Ba2CuO2F (R-3m), neutral barium vacancy (V_Ba), 42-atom simulation cell, with respect to the elemental phases by DFT (r2SCAN) → defect formation enthalpy ΔH_f 6.51 eV
KLuO2 (P63/mmc), neutral potassium interstitial (K_i), 32-atom simulation cell, with respect to the elemental phases by SevenNet-l3i5 (machine-learned potential) → defect formation enthalpy ΔH_f 4.76 eV
Cd3SSe2 (P3m1), neutral selenium vacancy (V_Se) (site 3 of 4), 36-atom simulation cell, with respect to the elemental phases by DFT (PBEsol) → defect formation enthalpy ΔH_f 2.66 eV
W3VS7Se (P3m1), neutral sulfur vacancy (Vac_S) (site 6 of 7), 36-atom simulation cell, with respect to the elemental phases by PET-OMat-S (machine-learned potential) (remark: doubtful: it includes the strain energy of another functional's geometry) → defect formation enthalpy ΔH_f 3.12 eV
BaSbGaS4 (P21/m), neutral sulfur vacancy (V_S) (site 2 of 3), 28-atom simulation cell, with respect to the elemental phases by DFT (r2SCAN) (remark: doubtful: it includes the strain energy of another functional's geometry) → defect formation enthalpy ΔH_f 1.97 eV
Zr3Ta4C7 (P1), neutral C vacancy (site 3 of 7), 42-atom cell, from the pure elements by DFT-LDA (remark: doubtful: it includes the strain energy of another functional's geometry) → defect formation enthalpy ΔH_f 0.64 eV
Ti4Zr2C5 (R-3m), neutral carbon vacancy (V_C) (5-fold site), 33-atom simulation cell, with respect to the elemental phases by DFT (r2SCAN) → defect formation enthalpy ΔH_f 2.61 eV
Rh4Pt (I4/m), neutral Rh vacancy, 30-atom cell, Pt-rich by DFT (PBEsol) → defect formation enthalpy ΔH_f 1.68 eV